tetragonal zinc lead telluride (ZnPbTe2) (P-4m2) by DFT-LDA (remark: doubtful: the cell and its end members may not have kept one structure) → mixing energy relative to ZnTe and PbTe in the F-43m structure 63.28 meV atom⁻¹